## Sc4As2Se3 (C2/m)
SevenNet-0 (machine-learned potential) results
formation energy: -1.48 eV per atom

## Hg3PbSSe3 (P3m1)
PBEsol results
hole mass (harmonic mean over directions): 0.301 m_e

## silicon diselenide (Ibam)
LDA results
calculated band gap: 2.05 eV
measured: SiSe2 (phase not stated): band gap = 2.4 eV

## C14H24Si2 (C2/m)
r²SCAN+D3(BJ) results
remark: doubtful
electron effective mass: 2.68 electron masses

## Cu12NbTi2 (I4/m), pressure: 5 GPa
HSE06 results
volume: 12.4 Å³ per atom

## hexagonal molybdenum disilicide, [11-20] axis strained uniaxially by -1.5%
HSE06 results
lattice constant c: 6.579 Å
density: 6.458 g/cm³
mean distance to the nearest neighbour: 2.546 Å
shortest distance from Si to its first shell of neighbours: 2.540 Å
longest distance from Si to its first shell of neighbours: 2.667 Å
mean transverse strain: 0.283 %
measured: unstrained MoSi2 (C40, hexagonal, P6222): density = 6.29 g/cm³ (X-ray); unstrained MoSi2 (hexagonal C40, P6222): a = 4.642, c = 6.529 Å (metastable phase)

## C4H4GaI3N2 (P-1)
r²SCAN+D3(BJ) results
electron effective mass: 5.01 electron masses

## tetragonal zircon BiVO4 (I41/amd)
DSH results
calculated smallest direct gap: 4.550 eV

## Cd3Be5S4Se4 (P3m1), at 16 GPa
HSE06 results
change in volume: -15.70 %

## MnNiSrGe2 (I-4m2), biaxial ε∥ = -1.5%, (110) plane
GAM results
magnetic moment: 0.70 μB per atom

## Na2ZrF6 (P-31m)
r2SCAN results
formation energy: -3.63 eV per atom

## C6H12CuN2O8 (P-1)
r²SCAN+D3(BJ) results
shear modulus (Hill average): 8.67 GPa
Young's modulus (Hill average): 22.40 GPa
largest spin moment on one atom: 0.683 μB
Poisson's ratio (Hill average): 0.292